Simulation summary

With r2SCAN meta-GGA, we obtain for Ac2SiSe (space group I41/amd) a shear modulus G of 35 GPa and a modulus of elasticity in tension of 87 GPa.

Calculations on Sc2HfFe5Co (space group P-3m1) with r2SCAN meta-GGA yield a shear modulus G of 80 GPa and a modulus of elasticity in tension of 200 GPa.